First-principles data

In4TeSe2S (space group Cm), -3% biaxial strain in the (100) plane | r2SCAN+D3(BJ) | energy difference ΔE with respect to the unstrained lattice: 14.92 meV/atom | average of the two in-plane principal stresses (tension taken as positive): -2.728 GPa
In4AsPBi2 (space group I-4), under biaxial strain of +1.5% in the (001) plane, other dimensions fixed | PET-MAD-S 1.6 (machine-learned potential) | energy difference ΔE with respect to the unstrained lattice: 4.361 meV/atom | average of the two in-plane principal stresses (tension taken as positive): 1.399 GPa
Au (gold) (space group Fm-3m), uniaxial ε_[110] = +3%, ε_⊥ = 0 | DFT-r2SCAN (remark: doubtful) | energy difference ΔE with respect to the unstrained lattice: 8.545 meV/atom
CdNiC2O6 (space group R-3), ε_biax = -2% in the (0001) plane | SevenNet-0 (machine-learned potential) | energy difference ΔE with respect to the unstrained lattice: 5.103 meV/atom | average of the two in-plane principal stresses (tension taken as positive): -3.847 GPa